Computed values

* NiZr2S4 (Fd-3m): r²SCAN wavelength at the reflectance minimum 520 nm, reflectance at the dip 24 %